{"formula": "Ge", "case": "substitutional platinum, spin state with total moment 0 μB for defect charge 0 and 1 μB for defect charge -1", "xc": "HISS", "remark": "the spin is unsure; this method missed its lab check", "(-1/0) charge transition level above the VBM [eV]": 0.57, "(-1/0) charge transition level below the CBM [eV]": 0.49, "measured": "Ge (Fd-3m): defect level above the valence band 0.04 eV (for Pt, acceptor, first of three levels), defect level below the conduction band 0.2 eV (for Pt, acceptor, substitutional, upper level, Hall effect)"}
{"formula": "gaseous RuCp(dmpd)", "case": "name: (cyclopentadienyl)(2,4-dimethylpentadienyl)ruthenium", "xc": "ωB97M-V//ωB97X-D3(BJ)", "remark": "not checked against measurements", "vertical ionisation energy (VIE) [eV]": 7.05, "ionization energy (adiabatic) [eV]": 6.62}
{"formula": "a-In-Zn-O (cation ratio In:Zn = 1:3)", "case": "Zn atom (bonded to 4 O; 2.39 Å from the defect) at interstitial H (charge +1; as a hydroxyl; nearest metals Zn at 2.4 Å, Zn at 2.4 Å, Zn at 2.4 Å, In at 2.5 Å and In at 2.7 Å)", "xc": "HSE06 on r2SCAN geometries", "remark": "such values missed their lab check; a learned potential made the glass; the sign means little, as η is near 1", "⁶⁷Zn quadrupole coupling constant (C_Q) [MHz]": -23.5}
{"formula": "aqueous conversion of [Sn(H3SiO4)(H2O)4]⁺ (roughly square pyramidal, singlet, ligand bound by 1 O, protonated at O ×3) to [Sn(H3SiO4)(H2O)2]⁺ (trigonal pyramidal, singlet, ligand bound by 1 O, protonated at O ×3)", "case": "balanced by liquid water; ligand, in any protonation state: silicate", "xc": "r2SCAN-D4/SMD//B3LYP-D4 with no outer waters", "remark": "not checked against measurements", "ΔG°(25 °C) [kJ mol⁻¹]": -6.8}
{"formula": "gaseous FeCp(NH2)", "case": "name: amido(cyclopentadienyl)iron", "xc": "ωB97M-V//ωB97X-D3(BJ)", "remark": "not checked against measurements; spin-contaminated", "vertical ionisation energy (VIE) [eV]": 7.66}
{"formula": "gas-phase ReO⁺ production via e⁻ + ReO(NH2) → ReO⁺ + NH2 + 2e⁻", "xc": "r2SCAN-D4//ωB97X-D3(BJ)", "remark": "not checked against measurements; a ground state's spin is unsure", "thermochemical threshold at 0 K [eV]": 12.62}
{"formula": "MoOF4 adsorbed on Mo(110)", "xc": "rev-vdW-DF2", "nearest-neighbour distance from adsorbate Mo to surface Mo [Å]": 2.60, "shortest adsorbate-to-substrate F–Mo bond distance [Å]": 2.11, "shortest adsorbate-to-substrate O–Mo bond distance [Å]": 2.05, "longest molybdenum-fluorine bond length in the adsorbate [Å]": 2.10, "Mo-O bond length of the adsorbed species [Å]": 2.13}
{"formula": "gaseous RhH(CH2CHCH2)Cl(CO)2", "xc": "ωB97X-D3(BJ)", "total dipole moment [D]": 5.14}
{"formula": "aqueous-phase [Fe(C6H4O2)2(H2O)2]−", "case": "octahedral, sextet, ligand bound by 4 phenolic O; ligand, in any protonation state: catecholate", "xc": "ωB97M-V/SMD//B3LYP-D4 with 12 explicit outer waters", "Σq_IAO(outer H2O) [e]": -0.32}
{"formula": "bare C54-TiSi2(001)", "case": "reaction [C4H7O]* + Ru(tmm)(CO)3 → [C4H7O]Ru(tmm)(CO)2* + CO (Ru(tmm)(CO)3 = tricarbonyl(trimethylenemethane)ruthenium) at a full inhibitor layer of butanal (bound by butanal → C4H7O* + H*; 3.8 per nm²), 1.57 nm² cell, gas at 10 Pa", "xc": "transition-state theory on rev-vdW-DF2//r2SCAN+rVV10", "remark": "not checked against measurements; from a constrained structure, not a true saddle; the constraint may raise the top; the slab has a lower form; with estimated vibrations", "Arrhenius activation energy of the reaction from the adsorbed state at 250 °C [eV]": 2.40, "log10 of the surface reaction rate constant relative to the adsorbed state, k in s⁻¹, T = 250 °C": -11.7, "common logarithm of the rate coefficient for the reverse process (per second) at 250 °C": -3.1, "log10 of the reactive sticking probability at 250 °C": -24.8}
{"formula": "clean (110) surface of InP", "case": "reaction AsH2C(CH3)3(g) → AsHC(CH3)3* + H* (dissociative adsorption; AsHC(CH3)3 goes to the In atom and H to the P atom) at two top atoms that surface each other across a trough (bare In and bare P), computational cell spanning 1.47 nm^2", "xc": "r2SCAN+rVV10", "surface-normal dipole of the simulation cell at the TS minus that of the surface before reaction (positive outwards) [e Å]": 0.38, "change in the cell's outward dipole (with the products adsorbed, from the surface before the step) [e Å]": 0.13}
{"formula": "amorphous phase of InGaZnO4 (270 K/ps quench)", "case": "Ga atom (neighbours O at 1.82, 1.86, 1.86 and 1.86 Å; nearest metal Zn at 2.97 Å; 4.38 Å from the defect) at an O vacancy (charge +1; the missing O was bonded to 2 In and 1 Zn; nearest metals Zn at 1.9 Å, In at 2.2 Å, In at 2.5 Å, Zn at 2.8 Å and Zn at 3.1 Å)", "xc": "LAK on r2SCAN geometries", "remark": "not checked against measurements; a learned potential made the glass; the isotropic part lacks core polarization; this form is never the stable one in HSE06", "⁶⁹Ga Fermi-contact hyperfine constant [MHz]": 37.4, "smallest-magnitude ⁶⁹Ga A-tensor principal value [MHz]": 34.7, "principal value of A(⁶⁹Ga) with the second-largest magnitude [MHz]": 35.3, "⁶⁹Ga HFC tensor principal value of greatest magnitude [MHz]": 42.2}